Q: What does r²SCAN give for Cl at the symmetric tilt GB in hcp Ru with boundary plane (10-11) and tilt axis [1-210] (substituting for Ru, 2.53 solute atoms per nm²)?
A: The smallest distance between an chlorine atom and any ruthenium atom is 2.32 Å, the Bader partial charge on the Cl solute is -0.52 e and the expansion normal to the boundary relative to the clean boundary is 0.02 Å.

Task: estimate the rev-vdW-DF2 result for SiH3N(CH3)2 adsorbed on Si-terminated ZrSi2(021) (axes c < a < b).
Answer: shortest adsorbate-to-substrate N–Si bond distance 1.97 Å, shortest bond between an Si atom of the adsorbate and an Si atom of the surface 2.65 Å, shortest adsorbate-to-substrate Si–Zr bond distance 2.70 Å, shortest adsorbate-to-substrate H–Zr bond distance 1.99 Å, intramolecular C–N bond length of the adsorbed species 1.49 Å and intramolecular N–Si bond length of the adsorbed species 1.98 Å